Computed values

Formula	Symmetry	Theory	Result
Ge4 Ni3 Sc2	Cmce	r²SCAN	unscreened plasma energy of free electrons 3.34 eV; least unscreened plasma energy over polarisations 3.11 eV; lowest plasmon 17.55 eV; plasmonic quality −ε1/ε2 at 633 nm 0.07; sunlight absorbed by an opaque piece 43 %; daylight through a 10 nm film 27 %
NaBeH3	P21/c	r²SCAN	electrons per atom (filled shells, H 1s) 1.2; band centre from the valence band top (filled shells, H 1s) -1.58 eV
F6 Sn1 W1	C2/c	r²SCAN+U	nearest neighbours (W–F) 1.93 Å; nearest neighbours (Sn–F) 2.15 Å
Bi3 O2 Sr7	I4/mmm	r²SCAN+rVV10	computed band gap 0.00 eV